First-principles data

## SiO2(101) surface in the α-cristobalite phase with a silanol number of 4.9 OH/nm² (single silanols), etch step (*O)3SiCl + H2O(g) → (*O)3Si(OH) + HCl(g) (H2O replacing Cl), 1.63 nm² cell
rev-vdW-DF2//r2SCAN+rVV10 results
remark: r2SCAN+rVV10 missed its lab check on barriers; a higher saddle may lie on the way
reaction barrier measured from the adsorbed initial state: 1.02 eV
TS energy relative to isolated reactants: 0.32 eV
reverse activation energy relative to the adsorbed products: 0.91 eV

## Si(111) with one H on each top Si atom, etch step Cl2(g) → Cl (on a further Si) + Cl (on a further Si), with the surface's Si-Si and Si-Si parted (the first reaction of Cl2 near the Ge-Si back bond of (*Si)GeCl3), 1.15 nm² cell
RPBE//r2SCAN+rVV10 results
remark: r2SCAN+rVV10 missed its lab check on barriers; another bond may react more easily
reaction barrier with respect to the adsorbed reactant: 0.70 eV
transition state energy with respect to the separated reactants: 0.97 eV
reverse barrier: 1.08 eV
max_(i<j) (E_j − E_i) along the reaction path: 0.97 eV